Cs2 O1 S2 Sn1 (space group No. 12) by r2SCAN+rVV10 -> energy separation ΔE to the next valence band 0.01 eV
SrZn2N2 (space group C2/m) by r2SCAN -> energy separation ΔE to the next valence band 0.00 eV
MoN2 (space group P63/mmc) by r2SCAN -> energy separation ΔE to the next valence band 0.00 eV
Na2ErWO4(PO4) (space group Ibca) by r2SCAN -> energy separation ΔE to the next valence band 0.00 eV
C₈H₈Br₂O (space group No. 4) by r2SCAN+rVV10 -> energy separation ΔE to the next valence band 0.00 eV
Cu2 Mo1 Se4 (space group No. 111) by r2SCAN+rVV10 -> energy separation ΔE to the next valence band 0.00 eV
α-P₄S₅ by r2SCAN+rVV10 -> energy separation ΔE to the next valence band 0.00 eV
C₅H₆O₃ (space group No. 14) by r2SCAN+rVV10 -> energy separation ΔE to the next valence band 0.00 eV
C₁₀H₁₂CdO₈ (space group No. 15) by r2SCAN+rVV10 -> energy separation ΔE to the next valence band 0.00 eV
MgSO₃·6H₂O (space group No. 146) by r2SCAN+rVV10 -> energy separation ΔE to the next valence band 0.87 eV
O4 Pr1 Ta1 (space group No. 14) by r2SCAN -> energy separation ΔE to the next valence band 0.00 eV
Ca3BCNCl2 (space group Pnma) by r2SCAN -> energy separation ΔE to the next valence band 0.00 eV
H6 Li1 Na1 Sr2 (space group No. 225) by r2SCAN -> energy separation ΔE to the next valence band 1.83 eV
C₁₅H₂₀N₂O₃ (space group No. 9) by r2SCAN+rVV10 -> energy separation ΔE to the next valence band 0.00 eV
Br3 Cd1 P1 Zn2 (space group No. 6) by r2SCAN+rVV10 -> energy separation ΔE to the next valence band 0.25 eV
Cl1 F2 Na1 (space group No. 166) by r2SCAN -> energy separation ΔE to the next valence band 0.00 eV
Mg1 O4 W1 (space group No. 15) by r2SCAN -> energy separation ΔE to the next valence band 0.03 eV
Rb2KAu3Sb2 (space group R-3m) by r2SCAN+rVV10 -> energy separation ΔE to the next valence band 0.11 eV
Na3 Tb1 Te6 Y2 (space group No. 12) by r2SCAN+rVV10 -> energy separation ΔE to the next valence band 0.00 eV
F3 H1 Tl1 (space group No. 15) by r2SCAN -> energy separation ΔE to the next valence band 1.49 eV
Y2Zr24O51 (space group Pmm2) by r2SCAN -> energy separation ΔE to the next valence band 0.01 eV
TlCdPS4 (space group P21/m) by r2SCAN+rVV10 -> energy separation ΔE to the next valence band 0.11 eV
Ca1 Sc2 Te4 (space group No. 63) by r2SCAN+rVV10 -> energy separation ΔE to the next valence band 0.13 eV
LaBSe3 (space group P21/c) by r2SCAN -> energy separation ΔE to the next valence band 0.22 eV
Ac1 Hf1 K1 O4 (space group No. 107) by r2SCAN -> energy separation ΔE to the next valence band 0.09 eV
Ag1 Ce2 Li3 S6 (space group No. 12) by r2SCAN -> energy separation ΔE to the next valence band 0.50 eV
BaHf(AsO4)2 (space group P-3) by r2SCAN -> energy separation ΔE to the next valence band 0.00 eV
Ge1 Mg1 O4 Zn1 (space group No. 91) by r2SCAN -> energy separation ΔE to the next valence band 0.00 eV
Cl6 Cs2 Hf1 (space group No. 225) by r2SCAN+rVV10 -> energy separation ΔE to the next valence band 0.00 eV
As2 Cd1 (space group No. 33) by r2SCAN+rVV10 -> energy separation ΔE to the next valence band 0.00 eV
Bi1 Ca2 H1 (space group No. 129) by r2SCAN -> energy separation ΔE to the next valence band 0.27 eV
Br1 Cs5 F4 (space group No. 12) by r2SCAN+rVV10 -> energy separation ΔE to the next valence band 0.32 eV